Calculated properties

tungsten diselenide, ultrathin sheet by MS2 → ionization potential 5.28 eV
Ce2NiGa10 (I4/mmm) by r2SCAN meta-GGA → largest spin moment on one atom 0.686 μB
Sc2Pt5Zn, (100) film, about 8 Å thick (on the ordered crystal's own axes) by HSE06 hybrid DFT → work function 3.94 eV
Hg2Zn2Se3Te (R3m, rhombohedral), Sb atom occupying a Te lattice site (Sb_Te), 1 in 4 by HSE06 hybrid DFT → theoretical gap between filled and empty levels 0.000 eV
Ba2CdH6 (I4/mmm, tetragonal), neutral antisite Ba on the Cd sublattice (Ba_Cd), 36-atom cell by HSE06 hybrid DFT → theoretical widest gap near the Fermi level 2.123 eV, theoretical gap between filled and empty levels 2.123 eV
Nb4CuGaC2 (P-6m2), (11-20) surface, 4.7 Å film by r2SCAN meta-GGA (remark: doubtful: it includes the strain energy of another functional's geometry) → surface energy 2.49 J/m²
BaCdBiF, (100)-oriented film, about 9 Å thick (on the ordered crystal's own axes) by AM05 → ionization potential 2.56 eV
hexagonal Pd2Ge by r2SCAN meta-GGA → theoretical band gap 0.00 eV
geikielite (magnesium titanate) (R-3, rhombohedral), Pb atom occupying a Ti lattice site (Pb_Ti), 1 in 8 by HSE06 hybrid DFT → theoretical widest gap near the Fermi level 4.723 eV, theoretical gap between filled and empty levels 4.723 eV [measured: undoped MgTiO3 (R-3): band gap 3.7 eV (298 K)]
ZrRuAl (Cmcm), (100) surface, 4.1 Å film by r2SCAN+SOC → density of states within about 0.2 eV of the Fermi level 0.845 states/eV per atom
CdHg2ZnTe4 (P1, triclinic), neutral antisite Cd on the Hg sublattice (Cd_Hg) (site 1 of 2), 32-atom cell by HSE06 hybrid DFT → theoretical widest gap near the Fermi level 0.851 eV, theoretical gap between filled and empty levels 0.851 eV
Hf3CoGe2 (Pnma, orthorhombic), (001) slab, 15.4 Å film by r2SCAN+rVV10 (remark: doubtful: it includes the strain energy of another functional's geometry) → surface energy 2.16 J/m²
Rh4NiIn5 (P4/mmm, tetragonal) by HSE06 hybrid DFT → density of states within about 0.2 eV of the Fermi level 0.292 states/eV per atom
MoBiO4 (Pnc2, orthorhombic), neutral antisite Bi on the Mo sublattice (Bi_Mo), 24-atom cell by v2-sregTM → density of states within about 0.4 eV of the Fermi level 0.198 states/eV per atom, spin polarisation near the Fermi level 34.36 %, net spin moment of the cell 0.788 μB, largest spin moment on one atom 0.284 μB
tungsten tetrachloride (C2/m, monoclinic), Te atom occupying a Cl lattice site (Te_Cl) (site 1 of 3), 1 in 24 by HSE06 hybrid DFT → theoretical gap between filled and empty levels 0.943 eV, net spin moment of the cell 1 μB, largest spin moment on one atom 0.326 μB
Hf3ZrS7Se (P3m1, trigonal), neutral S vacancy (V_S) (site 4 of 7), 36-atom cell, from the pure elements by DFT (PBEsol) (remark: doubtful: it includes the strain energy of another functional's geometry) → defect formation energy 3.76 eV
TiMo2GaC2 (P6_3/mmc, hexagonal), neutral antisite Ga on the Ti sublattice (Ga_Ti), 48-atom cell by r2SCAN meta-GGA → mean outward shift of the defect site's first shell of neighbours 0.007 Å, largest shift of a host atom 0.036 Å
chalcopyrite zinc germanium arsenide, Na atom occupying a Ge lattice site (Na_Ge), 25% Na by r2SCAN-L → theoretical gap between filled and empty levels 0.000 eV
ZrSnPt2S8 (P-3m1, trigonal), neutral antisite Pt on the S sublattice (Pt_S) (site 2 of 4), 36-atom cell, from the pure elements by r2SCAN+D3(BJ) → defect formation energy 1.45 eV
Hf5GaSb3 (P6_3/mcm, hexagonal), Pb atom occupying a Sb lattice site (Pb_Sb), 1 in 12 by r2SCAN meta-GGA → density of states within about 0.4 eV of the Fermi level 0.377 states/eV per atom
CdVO3 (Pnma, orthorhombic), (100) slab, 14.3 Å film by r2SCAN meta-GGA → largest spin moment on one atom 0.787 μB
Pt8Ni (I4/mmm), (100) surface, 12.3 Å film by DFT (PBEsol) → density of states within about 0.2 eV of the Fermi level 1.736 states/eV per atom, spin polarisation near the Fermi level -20.63 %, largest spin moment on one atom 0.798 μB
ScBiGa4Al2N8 (Pm, monoclinic) by DFT (PBEsol) (remark: doubtful) → mean electron mass 0.65 electron masses
V6WGe (Pm-3, cubic), neutral antisite Ge on the vanadium sublattice (Ge_V), 32-atom cell, from the pure elements by r2SCAN meta-GGA → defect formation energy 0.57 eV